PBEsol on r2SCAN geometries run on Co interstitial in a-HfSiO4, charge 0, mean over cells (remark: not checked against measurements; a learned potential made the glass; charge or spin leaves the guest in some cells; an electronic state is unsure) finished: barrier to diffuse 10 Å from its lowest-energy site = 1.44 eV
PBEsol on r2SCAN geometries run on yttrium interstitial in hydrogenated SiCN glass, 21 at.% hydrogen, charge +1, mean over cells (remark: not checked against measurements; the glass is a bond-switching model; the guest binds to a flaw of the glass in some cells; the glass settles at the lowest site, which raises the barrier; a lower path may be missing) finished: barrier to diffuse 10 Å from its lowest-energy site = 3.72 eV
HSE06 on r2SCAN geometries run on niobium interstitial in hydrogenated SiCN glass, 39 at.% hydrogen, charge 0, mean over cells (remark: not checked against measurements; the glass is a bond-switching model; a saddle is unconfirmed; a lower path may be missing; charge or spin leaves the guest in some cells; an electronic state is unsure) finished: barrier to diffuse 10 Å from its lowest-energy site = 4.21 eV
r2SCAN+rVV10 on r2SCAN geometries run on gallium interstitial in hydrogenated SiCN glass, 21 at.% hydrogen, charge 0, mean over cells (remark: not checked against measurements; the glass is a bond-switching model; the guest binds to a flaw of the glass in some cells; charge or spin leaves the guest in some cells) finished: barrier to diffuse 10 Å from its lowest-energy site = 2.94 eV
PBEsol on r2SCAN geometries run on Rh interstitial in a-Al3O3N, charge 0, mean over cells (remark: not checked against measurements; a learned potential made the glass) finished: barrier to diffuse 10 Å from its lowest-energy site = 1.77 eV
PBEsol on r2SCAN geometries run on Hf interstitial in a-InGaZnO4, charge +4, mean over cells (remark: not checked against measurements; a learned potential made the glass; a lower path may be missing) finished: barrier to diffuse 10 Å from its lowest-energy site = 4.16 eV
DFT-r2SCAN run on single Ir interstitial in a-C:H with 36% H content, charge 0, mean over cells (remark: not checked against measurements; the glass is a bond-switching model; charge or spin leaves the guest in some cells; a saddle is unconfirmed; a lower path may be missing) finished: barrier to diffuse 10 Å from its lowest-energy site = 3.40 eV
PBEsol on r2SCAN geometries run on Ca interstitial in a-LaAlO3, charge +2, mean over cells (remark: not checked against measurements; a learned potential made the glass) finished: barrier to diffuse 10 Å from its lowest-energy site = 2.77 eV
r2SCAN+rVV10 on r2SCAN geometries run on Ni interstitial in a-ZrSiO4, charge 0, mean over cells (remark: not checked against measurements; a learned potential made the glass) finished: barrier to diffuse 10 Å from its lowest-energy site = 1.86 eV